DFT results

LAK on r2SCAN geometries run on amorphous InGaZnO4 of low density (4.75 g/cm³), In atom (bonded to 5 O at 1.99 to 2.41 Å), defect-free, quenched sample 2 (remark: such values missed their lab check, which had only other elements; a learned potential made the glass) finished: ¹¹⁵In NQCC (C_Q) = -320 MHz
r2SCAN+rVV10 run on Si0.5Ge0.5(100)-(2×1), with one F on each dimer atom, etch step (*Si)SiF3 + HF(g) → *SiH + SiF4(g) (HF breaking the last Si-Si back bond; once the site has reacted with 2 F2), at a site where one Si atom starts bonded to F at 1.56, F at 1.59, F at 1.60, Si at 2.34 Å, 1.22 nm² cell (remark: one random arrangement of the alloy) finished: change in zero-point energy on adsorption, before reaction = 0.07 eV, difference in zero-point vibrational energy between the separated products and the separated reactants = 0.01 eV
PBEsol on HSE06 geometries run on alpha-quartz SiO2 (space group P3221), P on Si's site next to interstitial H, charge +1, spin 1/2, about C1 symmetry, nucleus: O with 2 Si at 1.62 Å, 3.22 Å from the atom with the most spin (remark: this charge is never the stable one) finished: ¹⁷O A_iso = -8.37 MHz, anisotropic ¹⁷O hyperfine coupling constant b (A∥ = a + 2b) = -2.09 MHz, ¹⁷O quadrupole coupling constant = -4.98 MHz, Voronoi spin population of the atom = 0.020 electrons
transition-state theory on optB88-vdW//r2SCAN+rVV10 run on amorphous Al2O3 with 7.2 OH/nm², reaction O-H* + Mo(PhEt)2 → O-Mo(PhEt)(PhEt·H)* (Mo(PhEt)2 = bis(ethylbenzene)molybdenum) at a full inhibitor layer of ethanol (bound by EtOH + OH* → C2H5O* + H2O; 5.4 per nm²), less one molecule per cell,, 1.11 nm² surface unit cell, gas-phase pressure of 10 Pa (remark: not checked against measurements; a spectator ligand has slipped on or left its metal; an unconfirmed saddle; crowded by its periodic images; one patch of a glass that a learned potential made; the slab has a lower form; with estimated vibrations) finished: log10 of the rate constant from the adsorbed state in s⁻¹ at 250 °C = -11.6
ωB97M(2)//PBE0-D3(BJ) run on gas-phase reaction cyclo[C(CH(CH3)2)CH2CH2CH(CH3)CH2CH] → cyclo[C(CH(CH3)2)CHCH2CH(CH3)CHCH] + H2 (remark: not checked against measurements) finished: ΔH_298K of reaction = 119.5 kJ mol⁻¹
ωB97M-V//ωB97X-D3(BJ) run on gaseous HfF⁻, anion of: hafnium monofluoride (remark: more diffuse functions might bind the anion more; the ion is at best metastable) finished: spin multiplicity of the ground state = 3
CCSD(T)//PBE0-D3(BJ) run on gas-phase reaction Sc(OEt)3 + H2O → Sc(OH)(OEt)2 + EtOH (remark: not checked against measurements) finished: ΔH_298K for the reaction = 11.4 kJ mol⁻¹
RPBE-D3//r2SCAN+rVV10 run on atomic fluorine adsorbed on the GaN(10-10) surface with one NH2 on each topmost Ga atom and one H on each topmost N atom, coverage 1.01 per nm², reacted: on 1 Ga, H2N came loose from the slab, and in the surface 1 Ga-N bond opened (remark: not checked against measurements; other products may be lower) finished: energy of reactive adsorption from the gas phase, negative for exothermic adsorption = -2.51 eV
transition-state theory on optB88-vdW//r2SCAN+rVV10 run on amorphous HfO2 with 6.7 OH/nm², tetrakis(dimethylamido)hafnium adsorbed on a full inhibitor layer of 2,2,6,6-tetramethyl-3,5-heptanedione (enol) (bound by Hthd + OH* → C11H19O2* + H2O; 1.7 per nm²), 1.19 nm² surface unit cell, gas-phase pressure of 10 Pa (remark: not checked against measurements; one patch of a glass that a learned potential made; with estimated vibrations) finished: log10(equilibrium coverage) of the molecularly adsorbed species at 250 °C, as a fraction of sites and with reactions neglected = -7.3
r2SCAN run on a-In–Ga–Zn–O with cation ratio In:Ga:Zn = 1:3:2, Zn atom (bonded to 4 O; 3.32 Å from the defect) at an O vacancy (charge 0; the missing O was bonded to 1 In and 2 Ga; nearest metals Ga at 1.5 Å, Ga at 1.6 Å, In at 2.7 Å, Zn at 3.3 Å and In at 3.5 Å) (remark: not checked against measurements; a learned potential made the glass; with the core hole its sign may differ) finished: ΔEB(Zn 1s, initial state) with respect to the pristine-film Zn average = 0.51 eV, initial-state chemical shift of the Zn 1s XPS binding energy from the same atom's defect-free value = 0.00 eV
rev-vdW-DF2 run on otherwise H-covered Si(001)-2×1, band of the antisymmetric N-H stretch of NH2 bonded to Ge (one mode per cell) at the reacting site after the step NH3(g) → NH2* + H* (at the two atoms of one dimer (bare Ge and bare Ge)), 2.4 nm² cell (remark: the product may have lower forms) finished: harmonic frequency ω = 3463 cm-1
r2SCAN+rVV10 + harmonic transition-state theory on rescaled rev-vdW-DF2 geometries and vibrations run on outward H diffusion at Mo3Si(110) (Si-terminated), 1.5 H atoms/nm², from the most stable subsurface site within 2.15 Å of the surface to the most stable surface site, tunneling neglected (remark: not checked against measurements) finished: rate constant at 200 °C expressed as log₁₀(k/s⁻¹) = 12.0, rate constant at 300 °C expressed as log₁₀(k/s⁻¹) = 12.2, rate constant at 400 °C expressed as log₁₀(k/s⁻¹) = 12.4
scalar-relativistic MP2 run on pair of neutral H and W atoms in vacuum, lowest-energy electronic solution found, vs. two non-interacting atoms (remark: not checked against measurements) finished: interaction potential at an internuclear distance of 0.3 Å = 496.4 eV, interaction potential at an internuclear distance of 0.35 Å = 340.6 eV, interaction potential at an internuclear distance of 0.4 Å = 241.9 eV
PBEsol run on rutile TiO2 with 1 Sn for Ti in 8 formula units, (110) film at -2% biaxial strain, space group C2/m, the ideal rutile cell's axes a ≤ b, single domain at 0 K and fixed strain (remark: the same calculation in r2SCAN+rVV10 missed its lab check; undoped rutile TiO2 comes out much too soft) finished: minimum principal static relative permittivity = 64.5, middle eigenvalue of the static dielectric tensor = 72.4, static dielectric constant εs (largest principal component) = 90.6
PBEsol ΔSCF on r2SCAN+rVV10 geometries run on pristine molybdenum (110) substrate, C atom (in C2H6In; bonded to 3 H and In, and to Mo of the surface) of the adsorbed product of the step InMe3 → InMe2* + Me*, surface coverage 0.89 nm⁻² (remark: not checked against measurements; the product may have lower forms) finished: C 1s XPS chemical shift vs. gas-phase In(CH3)3 (C bonded to 3 H and In) after adding the surface's pre-adsorption work function = -1.38 eV
LAK ΔSCF on r2SCAN geometries run on amorphous indium-gallium oxide (1:1 In:Ga), O atom (neighbours Ga at 1.83 Å (which has 4 O), Ga at 1.83 Å (4 O), In at 2.11 Å (6 O)), quenched sample no. 1, free of defects (remark: not checked against measurements; a learned potential made the glass) finished: ΔEB(O 1s) with respect to the pristine-film O average = 1.07 eV
ωB97M-V/C-PCM//B3LYP-D4 run on the aqueous cleavage of the Ga-O bond of Ga(OH)2(H2O)-OIn(OH)2(H2O) (a cluster model of an oxide of In, Ga, Zn or Sn, such as IGZO or ITO) by H3PO4, 3 further explicit waters, etchant at 1 mol/L, a path on which the metal first binds the new group (remark: this method missed its lab check; the metal has fewer neighbors than in many solids, so may react far more easily than its film; the metal may hold too few waters; ωB97M-V's barriers on metals are below measured ones; forms with a further bridge, which can be much lower, were left out) finished: free energy of activation ΔG_act (25 °C, max. rise from reactants or any prior minimum) = 36.0 kJ mol⁻¹, log10(k_Eyring/s⁻¹) per bond at 25 °C with 1 mol/L etchant = 6.5
HSE06 run on Si vacancy near the interface of SiO2 on Si(001) under 1.5% biaxial compression, d = 2.1 Å into Si from interface 1, 4 bonded Si neighbours (remark: one site in one model; this method missed its lab check) finished: (0/-1) charge transition level above the VBM of amorphous SiO2 = 4.16 eV, EC − Et (0/-1, a-SiO2) = 3.31 eV, Et − Ev (-1/-2), Si = 0.94 eV, distance of the (-1/-2) trap level below EC of Si = 0.00 eV, (-1/-2) charge transition level above the VBM of amorphous SiO2 = 4.48 eV, EC − Et (-1/-2, a-SiO2) = 2.99 eV
HSE06+rVV10 on r2SCAN+rVV10 geometries run on one Sn atom on free-standing monolayer 1H-MoS2 with three empty S columns about one ring (remark: the same calculation in r2SCAN+rVV10 missed its lab check) finished: binding energy at the global-minimum site with respect to the free atom, positive if bound = 4.64 eV, saddle-point energy for permeation relative to the free atom = -3.43 eV, energy at the global minimum site vs. adatom on the pristine sheet = -3.48 eV, energy at the top of the pass-through path measured from the adatom state on the pristine monolayer = -2.28 eV
ωB97M-V//ωB97X-D3(BJ) run on gas-phase dissociation PH(iPr)⁻ → PH⁻ + iPr (remark: not checked against measurements) finished: ΔE_diss(0 K) = 2.71 eV
r2SCAN ΔSCF on r2SCAN+rVV10 geometries run on gaseous formic acid (HCOOH), O atom (bonded to C), single molecule in vacuum finished: oxygen 1s ionisation energy referred to the vacuum level and calibrated against one measured line = 538.88 eV, O 1s chemical shift referenced to the oxygen atom bonded to 2 H in the free H2O molecule = -1.02 eV, initial-state O 1s chemical shift referenced to O bonded to 2 H atoms in the free H2O molecule = 0.11 eV, O 1s core-level shift minus its initial-state part, relative to O bonded to 2 H in gas-phase H2O = -1.13 eV
r2SCAN on PBEsol geometries run on TiN (space group Fm-3m), randomly placed N vacancies, 5.8 per 100 lattice sites, or 12% of the N sites finished: approximate relative contribution of titanium to the PDOS at EF = 91 %, approximate relative contribution of nitrogen to the PDOS at EF = 9 %
r2SCAN run on wurtzite AlN, V(N) center, charge -1, atom: N with 4 Al at 1.84 to 1.90 Å, 3.3 Å from the defect (remark: the ground state's spin is unsure; leaves out electrons in basins with no nucleus) finished: ground-state Bader charge of N = -2.43 e, Bader charge difference Δq of N (defective minus pristine crystal) = -0.03 e
B3LYP-D4/C-PCM with no outer waters run on aqueous [Fe(CH4N2S)(H2O)5]³⁺, octahedral, sextet, ligand bound by 1 S; ligand, in any protonation state: thiourea finished: maximum harmonic frequency ω_max = 3805 cm-1